First-principles data

BiSbSeTe2 (R3m) was studied in DFT-r2SCAN (remark: doubtful: it includes the strain energy of another functional's geometry), where its formation energy equals -0.2 eV/atom. Within vdW-DF2, a (100) film of MgSiO3 (about 10 Å thick (on the ordered crystal's own axes), with Ti for the outermost Si) is found to have an electron affinity of 4.0 eV. Hf2CN (P4/mmm) was studied in DFT-PBE, where its density of states within about 0.4 eV of the Fermi level equals 0.215 states/eV per atom, its shear modulus (Hill average) equals 199.7 GPa, its Young's modulus (Hill average) equals 478.4 GPa, its Poisson's ratio (Hill average) equals 0.198, its longitudinal speed of sound in a polycrystal equals 6.304 km/s and its transverse speed of sound in a polycrystal equals 3.869 km/s. A neutral Se-on-S antisite (site 5 of 5) in Mg3Zn3S5Se (P3m1) (36-atom cell, from the pure elements) was studied in DFT-r2SCAN, where its formation energy equals 0.2 eV.